Calculated properties

r²SCAN+rVV10 with HSE06 band edges run on K2Mg2AsP in P4mm, #99, Mg_{K} defect, Wyckoff position 1b at (0.5, 0.5, 0.28) finished: transition level above valence band (+1/0) = 1.51 eV, transition level below conduction band (+1/0) = 0.76 eV, transition level above valence band (0/-1) = 2.00 eV, transition level below conduction band (0/-1) = 0.27 eV
HSE06 run on beta-Y2Si2O7 in C2/m, F on O's site, site 4i at 0.38 0 0.71 finished: transition level above valence band (+1/-1) = 5.41 eV, transition level below conduction band (+1/-1) = 1.19 eV
DD-RSH-CAM run on Ge3TeSe2 in P3m1, #156, F_{Te} defect finished: transition level above valence band (+1/-1) = 0.44 eV, transition level below conduction band (+1/-1) = 0.11 eV
r²SCAN with HSE06 band edges run on BaPdTeO6 in P312, #149, Pd_{Ba} defect (remark: further charges may be stable) finished: transition level above valence band (0/-1) = 2.38 eV, transition level below conduction band (0/-1) = 0.94 eV, transition level above valence band (-1/-2) = 2.99 eV, transition level below conduction band (-1/-2) = 0.33 eV